DFT results

Calculations on interstitial sodium at an intrinsic stacking fault on the (111) plane of Ge (space group No. 227) (charge state +1, relative to its most stable bulk site) with HSE06 on r²SCAN geometries (VASP) (remark: not checked against measurements) yield a site energy at 1.6 Å from the fault center with 6 Ge neighbors of -0.550 eV. Calculations on B substituting for Si at an extrinsic stacking fault (ESF) on (111) in Si (space group No. 227) (defect charge 0, associated carrier present (high-doping regime), vs. its site in the bulk) with r²SCAN (VASP) (remark: not checked against measurements) yield a relative energy of the site with local cubic stacking at a distance of 1.2 Å from the middle of the fault of -0.039 eV, a relative energy of the site with local hexagonal stacking at a distance of 2.0 Å from the middle of the fault of -0.007 eV, a relative energy of the site with local hexagonal stacking at a distance of 4.3 Å from the middle of the fault of 0.004 eV, a relative energy of the site with local cubic stacking at a distance of 5.1 Å from the middle of the fault of -0.027 eV and a relative energy of the site with local cubic stacking at a distance of 13.8 Å from the middle of the fault of -0.001 eV.